When MgY3O (space group Pm-3m) is calculated with SCAN+rVV10 (remark: doubtful), the density of states within about 0.2 eV of the Fermi level is 0.470 states/eV per atom.

We ran r2SCAN on HfNiPtPd (space group Pmmm) (same cell size and shape as HfRhPtPd) and found that its density of states within about 0.2 eV of the Fermi level is 0.208 states/eV per atom, its mean Fermi velocity is 3.229 10⁵ m/s, its largest spin moment on one atom is 0.000 μB, its Drude plasma energy (mean over directions) is 2.538 eV and its resistivity times mean free path, ρλ (mean over directions) is 47.94 10⁻¹⁶ Ω m².

We ran PBEsol on ZrZnAl2 (space group P4/mmm) (same cell size and shape as ZrAuAl2) and found that its density of states within about 0.2 eV of the Fermi level is 0.257 states/eV per atom.

When Hf3TiC2N2 (space group P4/mmm) is calculated with PBEsol, the density of states within about 0.2 eV of the Fermi level is 0.256 states/eV per atom, the shear modulus (Hill average) is 195.9 GPa, the Young's modulus (Hill average) is 472.1 GPa, the elastic constant C11 is 527.9 GPa, the elastic constant C12 is 172.2 GPa and the elastic constant C13 is 112.0 GPa.

We ran AM05 on PdAl2 (space group P-62m) and found that its density of states within about 0.2 eV of the Fermi level is 0.334 states/eV per atom.

We ran HSE06 on NbZr3C4 (space group Pmmm) (same cell size and shape as NbTi3C4) and found that its density of states within about 0.2 eV of the Fermi level is 0.164 states/eV per atom.

We ran LDA on ScPdGa5 (space group P4/mmm) and found that its density of states within about 0.2 eV of the Fermi level is 0.329 states/eV per atom.

We ran r2SCAN on LiAg2Ge (space group Fm-3m) and found that its density of states within about 0.2 eV of the Fermi level is 0.237 states/eV per atom, its mean Fermi velocity is 10.83 10⁵ m/s, its Drude plasma energy (mean over directions) is 6.720 eV and its resistivity times mean free path, ρλ (mean over directions) is 11.84 10⁻¹⁶ Ω m².

We ran SOGGA on HfGeS2 (space group R-3m) and found that its density of states within about 0.2 eV of the Fermi level is 0.409 states/eV per atom and its mean Fermi velocity is 6.904 10⁵ m/s.

We ran LDA on Cu2HgTiSe2Te2 (space group Fmm2) and found that its density of states within about 0.2 eV of the Fermi level is 0.107 states/eV per atom.

We ran r2SCAN on ZrGe5O3 (space group P31m) and found that its density of states within about 0.2 eV of the Fermi level is 0.384 states/eV per atom.

We ran PBEsol on Sn2In2Te5 (space group Cm) and found that its density of states within about 0.2 eV of the Fermi level is 0.349 states/eV per atom.

We ran revTPSS on HfMoSi (space group Ima2) and found that its density of states within about 0.2 eV of the Fermi level is 0.544 states/eV per atom.

When LuCoIrGe2 (space group I-4m2) is calculated with rev-vdW-DF2, the density of states within about 0.2 eV of the Fermi level is 0.435 states/eV per atom.

When ordered TiSb0.5P0.5 (space group P63/mmc) is calculated with SCAN+rVV10, the density of states within about 0.2 eV of the Fermi level is 0.336 states/eV per atom.

We ran r2SCAN on CaLaZnCu (space group P3m1) and found that its density of states within about 0.2 eV of the Fermi level is 0.737 states/eV per atom, its Drude plasma energy (mean over directions) is 2.267 eV, its Drude plasma energy (along c) is 2.933 eV, its resistivity times mean free path, ρλ (mean over directions) is 39.38 10⁻¹⁶ Ω m², its resistivity times mean free path, ρλ (in the basal plane) is 47.74 10⁻¹⁶ Ω m² and its resistivity times mean free path, ρλ (along c) is 29.17 10⁻¹⁶ Ω m².